First-principles data

Within r²SCAN, the (001) ZrTi₂N₃ surface in Immm, no. 71 (9.2 Å film) is found to have a ⟨dNN⟩ of 2.100 Å, a vertical distance between the film's topmost and bottommost nuclei of 7.701 Å and a separation of the closest pair of atoms of 2.034 Å.
Within PBEsol, a thin (110)-oriented layer of ScPdSb (about 9 Å thick (on the ordered crystal's own axes), with Ga for the outermost Sb) is found to have a ⟨dNN⟩ of 2.592 Å, a height difference Δz between the highest and lowest atoms of 6.466 Å and a distance from a substituted site to the nearest host atom in the film of 2.557 Å.
A 2D sheet of SbBr₃ in C2/m, no. 12 (1 layer) was studied in PBE+D3(BJ), where its ⟨dNN⟩ equals 2.833 Å, its height difference Δz between the highest and lowest atoms equals 3.305 Å and its lattice parameter a equals 7.002 Å.
A 2D sheet of VSnS₃Se in Cm, no. 8 (2 layers) was studied in PBE+D3(BJ), where its ⟨dNN⟩ equals 2.424 Å, its height difference Δz between the highest and lowest atoms equals 8.762 Å and its mean interlayer spacing ⟨d⟩ equals 5.651 Å.
Within PBEsol, the (100) CoCuAl₂ surface in Pmn2₁, no. 31 (8.3 Å film) is found to have a ⟨dNN⟩ of 2.412 Å, a vertical distance between the film's topmost and bottommost nuclei of 6.809 Å and a separation of the closest pair of atoms of 2.339 Å.
Within PBEsol, the (010) surface of TiTa2NbO8 in Imm2 (6.9 Å film) is found to have a ⟨dNN⟩ of 1.924 Å, a vertical distance between the film's topmost and bottommost nuclei of 6.391 Å and a separation of the closest pair of atoms of 1.857 Å.
the (010) GaAlO₃ surface in Cc, no. 9 (8.4 Å film) was studied in r²SCAN, where its ⟨dNN⟩ equals 1.724 Å, its vertical distance between the film's topmost and bottommost nuclei equals 7.020 Å and its separation of the closest pair of atoms equals 1.675 Å.
Within PBEsol, the (100) LaSn₂ surface in Cmmm, no. 65 (9.1 Å film) is found to have a ⟨dNN⟩ of 3.085 Å, a vertical distance between the film's topmost and bottommost nuclei of 7.543 Å and a separation of the closest pair of atoms of 2.959 Å.
the (112̄0) AgInTe₂ surface in R3m, no. 160 (8.8 Å film) was studied in PBEsol, where its ⟨dNN⟩ equals 2.729 Å, its vertical distance between the film's topmost and bottommost nuclei equals 8.052 Å and its separation of the closest pair of atoms equals 2.660 Å.
A sheet of HfPt2S6 in P-31m (2 layers) was studied in r²SCAN+D3(BJ), where its ⟨dNN⟩ equals 2.415 Å, its height difference Δz between the highest and lowest atoms equals 8.701 Å and its mean interlayer spacing ⟨d⟩ equals 5.928 Å.
the (112̄0) TiS surface in P6̄m2, no. 187 (6.4 Å film) was studied in PBEsol, where its ⟨dNN⟩ equals 2.388 Å, its vertical distance between the film's topmost and bottommost nuclei equals 5.186 Å and its separation of the closest pair of atoms equals 2.361 Å.
Within PBE+D3(BJ), a 2D sheet of Bi₂Sb₂STe₅ in Pm, no. 6 (1 layer) is found to have a ⟨dNN⟩ of 2.930 Å, a height difference Δz between the highest and lowest atoms of 7.570 Å, a lattice parameter a of 4.242 Å and a unit cell dimension b of 7.338 Å.
the (110) TaNb₃ surface in Fm3̄m, no. 225 (4.6 Å film) was studied in PBEsol, where its ⟨dNN⟩ equals 2.681 Å, its vertical distance between the film's topmost and bottommost nuclei equals 2.160 Å and its separation of the closest pair of atoms equals 2.681 Å.
Within PBE, the (010) Li₂TaNbO₆ surface in Amm2, no. 38 (10.0 Å film) is found to have a ⟨dNN⟩ of 1.896 Å, a vertical distance between the film's topmost and bottommost nuclei of 9.244 Å and a separation of the closest pair of atoms of 1.771 Å.
the (0001) Au₂Ag surface in P3̄m1, no. 164 (14.1 Å film) was studied in r²SCAN, where its ⟨dNN⟩ equals 2.893 Å, its vertical distance between the film's topmost and bottommost nuclei equals 11.94 Å and its separation of the closest pair of atoms equals 2.893 Å.
Within PBEsol, a (110) film of Al2Cu (about 12 Å thick, with Sn for the outermost Al) is found to have a ⟨dNN⟩ of 2.482 Å, a height difference Δz between the highest and lowest atoms of 10.70 Å and a distance from a substituted site to the nearest host atom in the film of 2.536 Å.